Calculated properties

- hafnium gallium nitride (Hf3GaN2) [P6_3/mmc, #194], neutral C interstitial, 48-atom supercell: r2SCAN DOS within ~0.4 eV of E_F 0.338 states/eV per atom
- SrPdIn intermetallic [P31m, #157], neutral Pd on the Sr site, 27-atom supercell: HSE06 DOS within ~0.4 eV of E_F 0.416 states/eV per atom
- Sc6OsTe2 [P-62m], P substituting for Te, 1 in 6: HSE06 DOS within ~0.4 eV of E_F 0.610 states/eV per atom
- hafnium ditelluride [P-3m1, #164], Ta incorporated on the Hf sublattice, 11.1% Ta-doped, under -2.4% (0001) epitaxial strain: rev-vdW-DF2 DOS within ~0.4 eV of E_F 0.341 states/eV per atom
- PtPdSn4 intermetallic [P4/mmm, #123], Au incorporated on the Pt sublattice, 1-in-4 replacement: PBEsol DOS within ~0.4 eV of E_F 0.398 states/eV per atom
- V2MoCo intermetallic [Fm-3m, #225], neutral vanadium on the Co site, 32-atom supercell: PBEsol DOS within ~0.4 eV of E_F 1.050 states/eV per atom, spin polarization near the Fermi level 12.86 %, total spin magnetic moment of the cell 3.378 μB, max. atomic spin moment m_s 0.624 μB
- lanthanum thorium platinum silicide (LaThPt4Si4) [C2/m, #12]: MS-PBEl DOS within ~0.4 eV of E_F 0.549 states/eV per atom
- BaSrMg4 intermetallic [F-43m, #216], neutral vacant Sr site, 24-atom supercell: rMS-RPBEl DOS within ~0.4 eV of E_F 0.837 states/eV per atom
- Sr3CaPt2Pd intermetallic [R3m, #160]: r2SCAN DOS within ~0.4 eV of E_F 0.316 states/eV per atom, Voigt–Reuss–Hill shear modulus 20.76 GPa, Hill-averaged Young's modulus 54.40 GPa, alloy formation enthalpy from the R-3m parent compounds Ca4Pt2Pd and Sr4Pt2Pd 18.61 meV per atom, ν_VRH 0.310, polycrystalline longitudinal sound velocity 3.294 km s⁻¹
- AgCu9 intermetallic [Cmmm, #65], neutral vacant Ag site, 50-atom supercell: r²SCAN+SOC DOS within ~0.4 eV of E_F 0.277 states/eV per atom
- RuNi3Si8 [Fmmm], neutral Ni vacancy (site 2 of 2), 24-atom cell: r2SCAN DOS within ~0.4 eV of E_F 0.241 states/eV per atom
- Cr2Mn3Al intermetallic [P4/mmm, #123], Mo incorporated on the Cr sublattice, 1-in-8 replacement: r2SCAN DOS within ~0.4 eV of E_F 0.638 states/eV per atom
- strontium nickel silicide (SrNiSi2) [R3m, #160], neutral vacant Sr site, 32-atom supercell: BEEF-vdW DOS within ~0.4 eV of E_F 0.301 states/eV per atom
- platinum indium sulfide (Pt2InS3) [P-3m1, #164], Cd incorporated on the In sublattice, x_Cd = 25%: HLE17 DOS within ~0.4 eV of E_F 0.260 states/eV per atom
- Mo4P3As5 [Cm]: PBEsol DOS within ~0.4 eV of E_F 0.337 states/eV per atom
- lead ruthenium bismuth oxide (Pb2RuBiO6) [P2_1/c, #14]: LDA (remark: not the ground state) DOS within ~0.4 eV of E_F 0.466 states/eV per atom, spin polarization near the Fermi level 1.88 %, max. atomic spin moment m_s 1.115 μB